First-principles data

Task: estimate the HSE06 ΔSCF on r²SCAN+rVV10 geometries result for a C atom (in a molecule with no bond to the surface; bonded to 3 H and O; C-O 1.39 Å; one of 3 alike) of intact adsorbed Hf(OMe)4 on low-cristobalite SiO2 (101) facet carrying trimethylsilyloxy groups at 2.4/nm² and OH at 2.4/nm² (surface concentration Γ = 0.61 nm⁻²) (remark: not checked against measurements; one of several forms of this termination).
Answer: core-level C 1s binding-energy shift (relative to C bonded to 3 H and O in gaseous Hf(OMe)4) -0.44 eV

Q: What does HSE06 ΔSCF on r²SCAN+rVV10 geometries give for a C atom (bonded to 2 H and 2 C) of intact adsorbed EtCOOH on clean Ge(100)-p(2×2) surface with asymmetric dimers (surface concentration Γ = 0.78 nm⁻²) (remark: not checked against measurements; less sure, as electrons probably drifted into a level that the hole pulls down)?
A: The core-level C 1s binding-energy shift (relative to C bonded to 2 H and 2 C in gaseous EtCOOH) is -0.51 eV.

Task: estimate the r²SCAN ΔSCF on r²SCAN+rVV10 geometries result for a C atom (bonded to H and 2 C, and to 3 W of the surface) of intact adsorbed tricarbonyl(1,3-cyclohexadiene)ruthenium on bare W(110) surface (surface concentration Γ = 0.88 nm⁻²) (remark: not checked against measurements; partly dissociated, with a bond stretched by over 18%).
Answer: core-level C 1s binding-energy shift (relative to C bonded to H, 2 C and Ru in gaseous Ru(chd)(CO)3, 1.43, 1.51 and 2.22 Å from its heavy neighbours, after adding the adsorbate-free surface's work function) -0.35 eV, initial-state part of the C 1s shift (relative to C bonded to H, 2 C and Ru in gaseous Ru(chd)(CO)3, 1.43, 1.51 and 2.22 Å from its heavy neighbours, after adding the adsorbate-free surface's work function) 2.08 eV and final-state (screening) part of the C 1s shift (relative to C bonded to H, 2 C and Ru in gaseous Ru(chd)(CO)3, 1.43, 1.51 and 2.22 Å from its heavy neighbours, after adding the adsorbate-free surface's work function) -2.43 eV

Task: estimate the r²SCAN ΔSCF on r²SCAN+rVV10 geometries result for a C atom (in C2H6N; bonded to 3 H and N; C-N 1.45 Å) of the adsorbed product of the step Ta(NMe2)5 → Ta(NMe2)4* + NMe2* on bare Ru(0001) surface (surface concentration Γ = 0.99 nm⁻²) (remark: not checked against measurements; the product may have lower forms).
Answer: core-level C 1s binding-energy shift (relative to C bonded to 3 H and N in gaseous Ta(NMe2)5, after adding the adsorbate-free surface's work function) 0.12 eV